Relaxed structures from a DFT study of these cases:
- an N vacancy with added 2 H near the interface of Al2O3 on GaN(0001)
- an N vacancy near the interface of Al2O3 on GaN(0001)

They can include metastable forms and reference structures, such as a clean host or a free molecule. Learned potentials proposed many of the starting structures, and made any amorphous part.

A periodic cell (Al52Ga75H6N74O79, net moment 1 μB), relaxed in r2SCAN:
286
Lattice="11.4785 0 0 -0.4415 11.47 0 -0.3313 -0.3754 23.6772" pbc="T T T"
N 7.854 5.494 0.044
N 0.792 10.086 0.042
N 8.733 2.457 0.117
N 2.523 4.003 0.072
N 10.948 4.782 0.128
N 6.533 0.17 0.238
N 0.33 1.688 0.189
N 4.745 6.262 0.181
N 6.956 8.552 0.16
N 3.903 9.36 0.195
N 1.679 7.06 0.256
N 10.037 7.833 0.301
N 9.15 10.894 0.286
Ga 5.153 1.482 0.676
Ga 2.154 2.194 0.696
Ga 7.347 3.737 0.683
Ga 2.543 10.625 0.745
Ga 10.468 3.006 0.773
Ga 4.307 4.463 0.752
Ga 1.221 5.238 0.798
Ga 9.567 6.002 0.803
Ga 6.551 6.748 0.783
Ga 3.476 7.57 0.824
Ga 0.336 8.356 0.835
Ga 5.663 9.827 0.835
Ga 10.961 11.338 0.796
Ga 8.292 0.732 0.856
Ga 8.676 9.088 0.888
N 5.176 1.444 2.668
N 2.101 2.201 2.668
N 10.487 2.972 2.722
N 7.384 3.732 2.683
N 4.298 4.49 2.716
N 1.216 5.261 2.742
N 6.519 6.789 2.742
N 2.534 10.624 2.707
N 10.939 11.38 2.737
N 8.274 0.695 2.783
N 9.595 6.015 2.752
N 3.426 7.562 2.76
N 0.34 8.332 2.77
N 8.705 9.096 2.809
N 5.637 9.856 2.771
Ga 3.422 0.938 3.342
Ga 5.629 3.217 3.341
Ga 6.495 0.187 3.375
Ga 0.342 1.701 3.357
Ga 8.712 2.486 3.378
Ga 2.541 3.973 3.355
Ga 10.924 4.75 3.38
Ga 7.826 5.5 3.373
Ga 4.751 6.272 3.365
Ga 1.66 7.043 3.387
Ga 10.037 7.803 3.38
Ga 6.942 8.57 3.417
Ga 3.858 9.357 3.375
Ga 0.785 10.121 3.388
Ga 9.165 10.887 3.4
N 6.5 0.182 5.326
N 3.412 0.936 5.302
N 0.328 1.7 5.314
N 8.719 2.472 5.336
N 5.628 3.228 5.303
N 2.532 3.977 5.313
N 10.914 4.75 5.331
N 7.827 5.52 5.328
N 4.739 6.291 5.321
N 1.64 7.042 5.336
N 10.026 7.807 5.325
N 3.85 9.353 5.327
N 0.768 10.123 5.326
N 9.162 10.882 5.347
N 6.943 8.588 5.36
Ga 4.3 4.502 5.939
Ga 3.409 7.566 5.948
Ga 0.306 8.339 5.933
Ga 11.368 -0.078 5.983
Ga 8.269 0.682 5.973
Ga 5.172 1.451 5.955
Ga 2.088 2.196 5.971
Ga 10.488 2.967 5.981
Ga 7.388 3.741 5.968
Ga 1.202 5.243 5.952
Ga 9.592 6.027 5.974
Ga 6.507 6.797 5.972
Ga 8.722 9.094 5.982
Ga 5.614 9.871 5.974
Ga 2.53 10.628 5.968
N -0.107 -0.087 7.935
N 8.268 0.673 7.928
N 5.16 1.459 7.902
N 2.078 2.189 7.931
N 10.495 2.961 7.943
N 7.394 3.749 7.921
N 4.296 4.52 7.887
N 1.19 5.228 7.914
N 9.59 6.029 7.93
N 6.504 6.819 7.922
N 3.374 7.569 7.912
N 0.288 8.353 7.862
N 8.734 9.095 7.934
N 5.604 9.883 7.924
N 2.519 10.623 7.914
Ga 1.582 7.051 8.428
Ga 5.615 3.24 8.526
Ga 2.554 3.97 8.534
Ga 4.725 6.314 8.528
Ga 6.953 8.622 8.54
Ga 6.487 0.209 8.574
Ga 3.412 0.922 8.574
Ga 0.321 1.671 8.616
Ga 8.718 2.457 8.551
Ga 10.891 4.753 8.592
Ga 7.822 5.54 8.578
Ga 10.048 7.804 8.589
Ga 3.836 9.354 8.559
Ga 0.766 10.097 8.578
Ga 9.171 10.883 8.588
H 1.2 7.185 10.02
N 6.468 0.277 10.527
N 3.408 0.898 10.528
N 8.728 2.465 10.489
N 5.62 3.266 10.46
N 2.618 3.908 10.491
N 7.806 5.555 10.545
N 4.72 6.361 10.456
N 10.094 7.776 10.548
N 6.979 8.677 10.475
N 3.857 9.38 10.494
N 0.788 10.079 10.536
N 9.195 10.892 10.539
N 0.315 1.637 10.608
N 10.885 4.753 10.573
Ga 7.387 3.734 11.063
Ga 4.361 4.575 11.087
Ga 1.258 5.109 11.081
Ga 6.486 6.886 11.105
Ga 8.771 9.112 11.117
Ga 5.63 9.947 11.091
Ga 8.265 0.684 11.196
Ga 5.113 1.538 11.194
Ga 2.109 2.152 11.152
Ga 10.46 2.931 11.156
Ga 2.532 10.597 11.209
Ga 9.549 6.043 11.293
Ga 3.46 7.651 11.259
Ga 0.375 8.319 11.27
Ga -0.533 11.282 11.303
H 2.177 6.469 11.524
H 8.304 0.624 12.729
O 7.312 3.339 12.881
O 1.036 4.806 12.897
O 4.81 4.808 12.925
O 6.624 7.388 12.873
O 9.091 8.948 12.941
O 5.36 10.057 12.907
O 4.67 2.006 12.992
O 1.85 2.253 12.995
O 4.024 7.586 12.996
O 10.397 2.897 13.105
O 0.232 7.736 13.113
O -0.23 10.648 13.083
O 2.564 10.773 13.088
O 9.066 6.114 13.156
Al 8.179 7.651 13.699
Al 0.569 3.335 13.777
Al 5.628 3.336 13.771
Al 8.725 2.886 13.915
Al 4.107 6.102 13.942
Al 0.861 6.256 13.892
Al 5.381 8.457 13.851
Al 4.147 10.919 13.997
Al 10.578 9.163 14.1
Al 1.145 11.058 14.309
Al 3.023 2.295 14.366
O 2.465 6.164 14.704
O 8.685 1.317 14.783
O -0.263 5.297 14.918
Al 9.401 5.729 14.937
O 6.99 8.62 14.885
O 5.589 0.51 15.005
O 4.175 3.571 14.996
O 4.337 9.459 15.023
O 9.638 7.638 15.118
O 0.474 0.723 15.2
O 3.152 0.65 15.168
O 6.704 2.982 15.23
O 8.994 4.026 15.186
O 5.098 6.82 15.175
O 0.702 9.517 15.214
O 9.46 10.256 15.237
O 1.49 3.04 15.292
Al 10.195 0.509 15.392
Al 7.067 1.18 15.614
O 7.576 5.961 15.701
Al 7.982 9.651 15.962
Al 6.524 7.321 16.179
Al 7.481 4.235 16.297
Al 2.519 6.527 16.44
Al 4.55 0.849 16.513
Al 0.721 2.017 16.623
O 7.265 11.09 16.585
Al 4.337 3.957 16.719
Al -0.071 5.203 16.688
Al 4.136 9.194 16.704
O 10.394 1.563 16.798
O 0.806 6.722 16.84
O 2.696 8.224 16.822
Al 0.967 8.87 16.862
O 9.781 5.854 17.012
Al 9.596 7.625 17.049
O 7.968 8.294 17.119
O 6.188 1.461 17.226
O 3.834 2.356 17.285
O 5.922 4.515 17.367
O 3.2 5.207 17.394
O 5.378 8.091 17.402
O 10.74 8.905 17.445
O 0.195 3.668 17.489
O 4.029 10.782 17.5
O 8.527 3.839 17.779
Al 9.541 2.454 18.02
Al 7.153 0.361 18.099
O 1.554 1.393 18.122
O 1.547 9.785 18.443
O 8.525 1.173 18.746
Al 9.071 5.371 18.722
Al 3.303 2.3 18.97
O 9.685 7.229 19.052
Al 5.08 7.678 19.095
Al 10.286 9.319 19.123
Al 1.561 -0.063 19.164
Al 5.892 4.627 19.193
O 5.933 10.801 19.29
O -0.611 11.036 19.287
Al 0.341 3.494 19.364
O 2.169 3.671 19.39
Al 2.927 5.326 19.374
O 4.646 6.005 19.405
O 8.702 10.133 19.389
Al 4.121 10.654 19.397
O 10.586 2.225 19.457
O 10.721 4.971 19.456
O 1.659 6.638 19.456
O 3.757 8.817 19.453
O 3.405 0.583 19.612
Al 9.895 0.518 19.687
O 4.823 3.255 19.674
O 7.532 5.204 19.712
Al 1.947 8.444 19.659
Al -0.205 6.678 19.855
Al 7.135 9.678 19.883
O 6.51 8.089 19.964
O 0.113 8.509 20.103
O 1.589 -0.306 21.127
O 6.735 2.077 21.347
O 0.534 3.623 21.308
O 3.043 5.148 21.309
O 3.989 10.619 21.349
O 9.344 0.646 21.415
O 5.8 4.768 21.539
O 2.043 8.631 21.484
O 3.408 2.278 21.555
Al 5.24 2.932 21.553
O 8.961 3.855 21.582
O 10.782 6.316 21.583
Al 3.161 0.45 21.677
Al 7.596 5.128 21.657
O 8.019 6.914 21.741
O 7.247 9.758 21.653
O 4.831 7.633 21.75
O 10.027 9.264 21.758
Al 0.479 9.582 21.772
Al 8.346 2.134 21.909
Al 2.237 3.641 21.85
Al 10.608 4.512 21.923
Al 6.632 8.067 21.904
Al 4.476 5.89 22.001
Al 3.666 8.995 22.018
Al 8.77 10.486 22.144
Al 9.623 7.529 22.153
H -0.025 1.295 22.845
H 6.236 -0.237 22.894
H 1.348 6.713 22.913
N 3.086 0.508 23.653
N 5.257 2.862 23.653

A periodic cell (Al52Ga75H6N74O79, charge -3), relaxed in r2SCAN:
286
Lattice="11.4785 0 0 -0.4415 11.47 0 -0.3313 -0.3754 23.6772" pbc="T T T"
N 2.537 3.996 0.049
N 7.864 5.481 0.034
N 0.821 10.081 0.048
N 8.748 2.455 0.118
N 10.96 4.777 0.103
N 6.973 8.551 0.087
N 6.549 0.166 0.2
N 0.343 1.68 0.172
N 4.755 6.262 0.157
N 1.691 7.056 0.24
N 3.919 9.356 0.163
N 9.141 10.879 0.188
N 10.045 7.818 0.302
Ga 5.171 1.473 0.666
Ga 2.168 2.187 0.681
Ga 7.359 3.73 0.681
Ga 4.316 4.463 0.736
Ga 6.568 6.758 0.744
Ga 2.562 10.619 0.743
Ga 8.318 0.712 0.818
Ga 10.487 3.006 0.764
Ga 1.232 5.232 0.781
Ga 9.583 5.992 0.798
Ga 3.488 7.569 0.806
Ga 0.345 8.349 0.829
Ga 8.683 9.09 0.847
Ga 5.69 9.816 0.79
Ga 10.948 11.321 0.753
N 5.194 1.444 2.65
N 8.3 0.691 2.75
N 2.119 2.202 2.651
N 10.511 2.975 2.711
N 7.4 3.731 2.671
N 4.313 4.489 2.692
N 1.235 5.263 2.721
N 9.619 6.012 2.745
N 6.545 6.792 2.704
N 3.448 7.565 2.736
N 5.665 9.857 2.728
N 2.549 10.625 2.696
N 10.955 11.371 2.704
N 0.362 8.329 2.755
N 8.732 9.094 2.776
Ga 3.437 0.939 3.338
Ga 0.36 1.692 3.347
Ga 5.644 3.22 3.335
Ga 4.778 6.273 3.343
Ga 6.52 0.185 3.354
Ga 8.733 2.485 3.364
Ga 2.554 3.979 3.357
Ga 10.952 4.753 3.391
Ga 7.848 5.504 3.363
Ga 1.682 7.044 3.388
Ga 10.066 7.805 3.388
Ga 6.97 8.571 3.394
Ga 3.884 9.363 3.355
Ga 0.799 10.11 3.395
Ga 9.187 10.882 3.388
N 6.527 0.194 5.298
N 3.425 0.947 5.287
N 0.351 1.696 5.3
N 8.742 2.482 5.314
N 5.646 3.236 5.287
N 2.545 3.994 5.304
N 10.949 4.76 5.331
N 7.857 5.523 5.308
N 4.78 6.288 5.28
N 1.681 7.049 5.315
N 10.076 7.812 5.332
N 6.981 8.593 5.329
N 3.882 9.376 5.286
N 0.788 10.102 5.331
N 9.192 10.884 5.327
Ga 5.187 1.459 5.943
Ga 4.313 4.516 5.942
Ga 3.453 7.577 5.933
Ga -0.079 -0.085 5.996
Ga 8.302 0.69 5.957
Ga 2.105 2.216 5.978
Ga 10.516 2.975 5.983
Ga 7.408 3.75 5.967
Ga 1.234 5.283 6.011
Ga 9.619 6.033 5.987
Ga 6.538 6.803 5.962
Ga 0.368 8.307 6.027
Ga 8.761 9.093 5.986
Ga 5.645 9.874 5.953
Ga 2.55 10.631 5.968
N 3.496 7.607 7.826
N -0.074 -0.092 7.937
N 8.31 0.689 7.896
N 5.167 1.475 7.878
N 2.091 2.216 7.926
N 10.512 2.965 7.93
N 7.401 3.761 7.915
N 4.301 4.54 7.877
N 1.212 5.284 7.937
N 9.606 6.036 7.926
N 6.566 6.831 7.896
N 8.78 9.102 7.925
N 5.658 9.906 7.885
N 2.534 10.634 7.9
N 0.375 8.289 7.958
Ga 6.521 0.233 8.52
Ga 8.733 2.474 8.55
Ga 5.608 3.262 8.525
Ga 4.777 6.344 8.512
Ga 6.993 8.634 8.531
Ga 3.876 9.368 8.534
Ga 3.409 0.933 8.574
Ga 0.339 1.676 8.623
Ga 2.532 4.021 8.571
Ga 10.922 4.772 8.605
Ga 7.851 5.552 8.601
Ga 10.095 7.798 8.633
Ga 0.791 10.059 8.629
Ga 9.199 10.888 8.592
Ga 1.794 7.065 8.808
N 6.503 0.322 10.443
N 4.823 6.374 10.424
N 3.367 0.937 10.52
N 8.696 2.472 10.481
N 5.567 3.288 10.454
N 2.506 4.038 10.511
N 10.797 4.724 10.545
N 6.984 8.716 10.464
N 3.904 9.452 10.453
N 9.202 10.91 10.541
N 0.311 1.641 10.613
N 7.789 5.556 10.573
N 10.002 7.776 10.579
N 0.767 9.989 10.557
Ga 5.634 10.01 10.994
Ga 5.116 1.524 11.119
Ga 2.087 2.253 11.14
Ga 10.441 2.943 11.129
Ga 7.341 3.739 11.064
Ga 4.281 4.639 11.068
Ga 1.144 5.48 11.109
Ga 6.507 6.929 11.121
Ga 3.404 7.618 11.107
Ga 8.767 9.136 11.147
Ga 8.269 0.699 11.181
Ga 2.498 10.572 11.19
Ga 9.53 6.026 11.307
Ga -0.494 11.248 11.276
Ga 0.4 7.963 11.359
H 2.005 8.198 11.863
H 2.731 6.094 12.009
H 8.274 0.634 12.716
O 5.441 10.287 12.83
O 7.271 3.341 12.889
O 4.769 4.743 12.921
O 0.778 4.821 12.876
O 6.663 7.515 12.895
O 4.183 7.698 12.948
O 4.846 1.741 12.974
O 1.846 2.316 13.019
O 9.01 9.064 13.018
O 10.326 2.863 13.111
O -0.252 10.773 13.12
O 2.554 10.866 13.076
O 9.023 6.163 13.244
O -0.062 7.842 13.407
Al 5.564 3.249 13.742
Al 0.484 3.345 13.728
Al 3.864 6.137 13.671
Al 5.419 8.72 13.68
Al 0.648 6.295 13.849
Al 8.191 7.703 13.76
Al 8.683 2.921 13.917
Al 4.176 11.189 13.86
Al 10.573 9.319 14.078
Al 1.161 11.112 14.33
Al 2.816 2.339 14.515
O 2.282 6.223 14.537
O 8.659 1.363 14.81
O 4.36 9.579 14.91
O 4.104 3.461 14.964
O -0.389 5.375 14.983
Al 9.306 5.775 15.047
O 5.563 0.545 15.097
O 6.816 8.517 15.053
O 3.093 0.708 15.211
O 0.452 0.781 15.231
O 8.871 4.071 15.205
O 6.617 2.975 15.256
O 1.357 3.121 15.309
O 9.275 7.674 15.345
O 0.693 9.62 15.26
O 9.428 10.28 15.291
Al 10.168 0.541 15.397
O 4.59 6.389 15.362
Al 7.056 1.199 15.65
O 7.396 5.945 15.868
Al 6.086 7.078 16.001
Al 7.953 9.59 16.025
Al 2.716 6.549 16.228
Al 7.395 4.196 16.341
Al 4.543 0.894 16.542
O 7.246 11.103 16.534
Al 4.143 9.279 16.584
Al 0.666 2.073 16.655
Al 4.294 4.009 16.651
Al -0.034 5.294 16.7
O 2.75 8.262 16.707
O 10.364 1.608 16.811
O 0.922 6.769 16.782
Al 0.983 8.732 16.775
O 9.763 5.868 17.078
O 6.204 1.465 17.305
O 3.849 2.405 17.289
Al 9.447 7.642 17.256
O 5.319 8.047 17.311
O 5.856 4.477 17.404
O 3.118 5.196 17.364
O 0.204 3.743 17.526
O 10.772 8.797 17.459
O 4.034 10.797 17.495
O 8.02 8.704 17.582
O 8.484 3.809 17.798
Al 9.481 2.427 18.047
Al 7.164 0.298 18.09
O 1.605 1.454 18.107
O 1.522 9.753 18.428
O 8.538 1.095 18.757
Al 9.051 5.313 18.764
Al 3.33 2.315 18.971
Al 5.044 7.632 19.02
Al 10.523 9.514 19.034
Al 1.684 -0.038 19.102
O 9.589 7.123 19.125
O -0.059 -0.266 19.189
Al 5.857 4.596 19.212
O 6.055 10.551 19.152
Al 2.87 5.337 19.298
Al 0.337 3.495 19.37
O 2.175 3.666 19.419
O 4.592 5.969 19.37
O 1.602 6.634 19.448
O 3.755 8.788 19.431
Al 7.406 9.324 19.395
Al 4.224 10.6 19.378
O 10.555 2.253 19.459
O 3.463 0.561 19.575
O 10.693 4.938 19.55
Al 1.938 8.433 19.641
O 8.938 10.151 19.567
Al 9.937 0.531 19.715
O 4.837 3.207 19.71
O 7.505 5.126 19.734
O 6.53 7.894 19.845
Al -0.256 6.686 19.869
O 0.1 8.521 20.09
O 1.628 -0.335 21.108
O 0.538 3.581 21.315
O 3.022 5.16 21.299
O 4.032 10.605 21.315
O 9.384 0.66 21.43
O 6.75 2.056 21.36
O 7.314 9.636 21.415
O 3.409 2.252 21.548
O 5.785 4.756 21.538
O 2.055 8.614 21.465
Al 5.251 2.911 21.564
O 8.965 3.838 21.587
O 10.817 6.327 21.608
Al 3.186 0.426 21.665
Al 7.592 5.102 21.659
O 8.043 6.872 21.724
O 4.844 7.622 21.699
Al 2.247 3.635 21.821
Al 6.657 8.052 21.774
O 10.099 9.236 21.83
Al 0.5 9.566 21.792
Al 8.367 2.12 21.917
Al 10.616 4.511 21.884
Al 4.465 5.888 21.975
Al 3.689 8.979 21.985
Al 8.752 10.421 21.995
Al 9.631 7.521 22.157
H -0.022 1.301 22.829
H 6.248 -0.233 22.855
H 1.355 6.707 22.897
N 3.107 0.496 23.637
N 5.267 2.854 23.642

A periodic cell (Al52Ga75H6N74O79, charge -2, net moment 1 μB), relaxed in r2SCAN:
286
Lattice="11.4785 0 0 -0.4415 11.47 0 -0.3313 -0.3754 23.6772" pbc="T T T"
N 7.857 5.481 0.034
N 0.817 10.079 0.05
N 8.742 2.452 0.117
N 2.533 3.995 0.053
N 10.955 4.776 0.107
N 6.967 8.551 0.089
N 6.542 0.163 0.204
N 0.338 1.678 0.173
N 4.75 6.261 0.156
N 1.685 7.054 0.243
N 3.913 9.352 0.166
N 9.136 10.877 0.195
N 10.04 7.818 0.304
Ga 5.165 1.472 0.666
Ga 2.162 2.184 0.679
Ga 7.354 3.728 0.678
Ga 4.312 4.462 0.736
Ga 6.561 6.757 0.745
Ga 2.558 10.616 0.745
Ga 8.31 0.711 0.819
Ga 10.48 3.003 0.761
Ga 1.227 5.23 0.782
Ga 9.575 5.991 0.797
Ga 3.481 7.566 0.807
Ga 0.34 8.348 0.83
Ga 8.676 9.087 0.849
Ga 5.681 9.813 0.795
Ga 10.945 11.32 0.755
N 5.186 1.44 2.652
N 2.111 2.197 2.651
N 10.501 2.969 2.709
N 7.391 3.728 2.671
N 4.306 4.488 2.696
N 1.226 5.258 2.725
N 9.607 6.01 2.745
N 6.531 6.789 2.709
N 3.437 7.56 2.74
N 5.651 9.851 2.736
N 2.542 10.618 2.702
N 10.946 11.367 2.707
N 8.289 0.686 2.752
N 0.352 8.325 2.759
N 8.719 9.091 2.779
Ga 3.43 0.933 3.335
Ga 0.35 1.689 3.341
Ga 5.636 3.216 3.332
Ga 2.547 3.973 3.35
Ga 4.765 6.272 3.349
Ga 6.509 0.18 3.355
Ga 8.723 2.481 3.36
Ga 10.939 4.748 3.381
Ga 7.835 5.5 3.36
Ga 1.672 7.04 3.385
Ga 10.053 7.802 3.382
Ga 6.958 8.567 3.396
Ga 3.873 9.353 3.363
Ga 0.79 10.108 3.392
Ga 9.177 10.878 3.385
N 6.513 0.184 5.303
N 3.416 0.936 5.288
N 0.339 1.691 5.297
N 8.729 2.475 5.314
N 5.635 3.231 5.288
N 2.538 3.984 5.301
N 10.93 4.752 5.324
N 7.839 5.52 5.309
N 4.759 6.29 5.296
N 1.662 7.041 5.319
N 10.059 7.808 5.33
N 6.965 8.587 5.336
N 3.865 9.357 5.305
N 0.777 10.1 5.334
N 9.179 10.879 5.328
Ga 5.176 1.454 5.939
Ga 4.305 4.51 5.937
Ga 11.385 -0.087 5.987
Ga 8.288 0.684 5.952
Ga 2.095 2.205 5.966
Ga 10.502 2.966 5.973
Ga 7.397 3.745 5.961
Ga 1.216 5.265 5.981
Ga 9.602 6.029 5.975
Ga 6.522 6.798 5.963
Ga 3.425 7.565 5.954
Ga 0.347 8.306 6.007
Ga 8.745 9.09 5.98
Ga 5.629 9.867 5.957
Ga 2.539 10.624 5.97
N -0.088 -0.093 7.934
N 8.294 0.682 7.897
N 5.157 1.469 7.879
N 2.081 2.202 7.918
N 10.499 2.956 7.925
N 7.394 3.756 7.913
N 4.297 4.536 7.878
N 1.192 5.251 7.911
N 9.589 6.034 7.919
N 6.538 6.826 7.904
N 3.427 7.58 7.877
N 0.346 8.292 7.947
N 8.761 9.098 7.926
N 5.629 9.89 7.897
N 2.525 10.625 7.911
Ga 6.507 0.223 8.515
Ga 8.723 2.467 8.545
Ga 5.606 3.254 8.517
Ga 2.534 3.999 8.541
Ga 4.753 6.338 8.524
Ga 6.976 8.629 8.53
Ga 3.402 0.929 8.57
Ga 0.33 1.675 8.616
Ga 10.899 4.76 8.584
Ga 7.835 5.546 8.593
Ga 10.068 7.795 8.618
Ga 3.851 9.349 8.55
Ga 0.775 10.068 8.609
Ga 9.186 10.886 8.587
Ga 1.687 7.018 8.739
N 6.498 0.312 10.441
N 5.581 3.284 10.45
N 4.801 6.383 10.444
N 3.369 0.937 10.52
N 8.709 2.48 10.479
N 2.537 4.017 10.483
N 10.829 4.752 10.531
N 6.984 8.71 10.467
N 3.882 9.418 10.48
N 0.761 10.021 10.548
N 9.198 10.909 10.537
N 0.312 1.651 10.611
N 7.796 5.56 10.57
N 10.028 7.78 10.575
Ga 1.219 5.448 11.008
Ga 5.632 10.004 11
Ga 5.122 1.522 11.118
Ga 2.088 2.253 11.147
Ga 10.454 2.965 11.128
Ga 7.352 3.739 11.064
Ga 4.302 4.622 11.06
Ga 6.515 6.924 11.123
Ga 8.766 9.137 11.145
Ga 8.268 0.704 11.177
Ga 3.469 7.627 11.246
Ga 2.501 10.591 11.192
Ga 9.543 6.029 11.308
Ga 0.391 8.13 11.293
Ga -0.511 11.277 11.281
H 1.993 8.195 11.83
H 2.694 6.144 11.932
H 8.277 0.638 12.711
O 0.8 4.931 12.803
O 5.43 10.281 12.831
O 7.277 3.339 12.887
O 4.778 4.739 12.915
O 6.669 7.511 12.898
O 4.851 1.736 12.968
O 1.842 2.41 13.011
O 4.198 7.675 13.024
O 9.025 9.045 13.006
O 10.345 2.931 13.099
O -0.252 10.762 13.11
O 2.551 10.858 13.072
O 9.045 6.154 13.231
O -0.006 7.841 13.304
Al 5.573 3.235 13.748
Al 0.482 3.481 13.736
Al 5.445 8.735 13.711
Al 3.943 6.103 13.755
Al 8.204 7.69 13.76
Al 8.698 2.929 13.907
Al 0.696 6.331 13.866
Al 4.169 11.209 13.872
Al 10.575 9.295 14.075
Al 1.159 11.098 14.329
Al 2.802 2.356 14.513
O 2.33 6.202 14.542
O 8.676 1.37 14.795
O -0.336 5.311 14.941
O 4.378 9.591 14.926
O 4.105 3.474 14.958
Al 9.343 5.765 15.039
O 5.582 0.558 15.095
O 6.846 8.521 15.054
O 3.112 0.712 15.18
O 0.471 0.762 15.242
O 8.884 4.074 15.197
O 0.691 9.583 15.231
O 6.627 2.987 15.258
O 1.349 3.134 15.306
O 9.352 7.665 15.299
O 9.432 10.279 15.277
Al 10.181 0.54 15.394
O 4.641 6.371 15.409
Al 7.074 1.211 15.654
O 7.437 5.964 15.872
Al 6.13 7.094 16.044
Al 7.96 9.614 16.032
Al 2.727 6.547 16.247
Al 7.41 4.208 16.341
Al 4.562 0.903 16.544
O 7.265 11.124 16.543
Al 4.15 9.287 16.6
Al 0.672 2.068 16.655
Al 4.31 4.015 16.653
Al -0.008 5.271 16.687
O 0.927 6.764 16.729
O 2.759 8.262 16.703
O 10.37 1.608 16.805
Al 0.991 8.734 16.774
O 9.8 5.864 17.039
Al 9.468 7.635 17.236
O 6.215 1.476 17.305
O 3.857 2.409 17.28
O 5.329 8.065 17.324
O 5.873 4.49 17.403
O 3.121 5.19 17.366
O 10.783 8.797 17.448
O 0.213 3.732 17.526
O 8.029 8.681 17.549
O 4.038 10.81 17.497
O 8.503 3.817 17.787
Al 9.497 2.432 18.048
Al 7.172 0.313 18.102
O 1.62 1.447 18.095
O 1.523 9.751 18.417
O 8.545 1.111 18.764
Al 9.06 5.313 18.755
Al 3.331 2.315 18.963
Al 5.043 7.638 19.034
Al 10.528 9.517 19.023
Al 1.69 -0.038 19.101
O 9.595 7.113 19.095
O -0.053 -0.265 19.186
Al 5.861 4.6 19.218
O 6.058 10.559 19.154
Al 2.873 5.334 19.309
Al 0.342 3.499 19.378
O 2.176 3.663 19.418
O 4.593 5.973 19.367
O 1.602 6.636 19.428
O 3.753 8.796 19.428
Al 7.403 9.333 19.415
Al 4.228 10.608 19.387
O 10.57 2.25 19.459
O 10.698 4.939 19.538
O 8.938 10.153 19.533
O 3.466 0.564 19.577
Al 1.936 8.434 19.64
Al 9.943 0.531 19.715
O 4.835 3.21 19.703
O 7.514 5.125 19.729
O 6.535 7.896 19.846
Al -0.256 6.685 19.864
O 0.096 8.519 20.081
O 1.19 11.132 21.105
O 0.538 3.59 21.317
O 3.021 5.162 21.296
O 4.033 10.604 21.32
O 9.385 0.656 21.428
O 6.747 2.054 21.356
O 7.324 9.634 21.408
O 5.785 4.757 21.53
O 2.052 8.611 21.463
O 3.41 2.253 21.551
Al 5.249 2.91 21.561
O 8.965 3.836 21.587
O 10.811 6.327 21.602
Al 3.185 0.427 21.668
Al 7.594 5.102 21.655
O 8.043 6.873 21.723
O 4.842 7.624 21.695
Al 2.247 3.635 21.824
Al 6.657 8.052 21.778
O 10.097 9.239 21.825
Al 0.498 9.567 21.792
Al 8.363 2.117 21.914
Al 10.614 4.511 21.89
Al 4.464 5.889 21.975
Al 3.685 8.979 21.988
Al 8.753 10.424 22.008
Al 9.63 7.523 22.159
H -0.028 1.296 22.829
H 6.24 -0.238 22.859
H 1.349 6.705 22.901
N 3.102 0.494 23.64
N 5.263 2.853 23.643
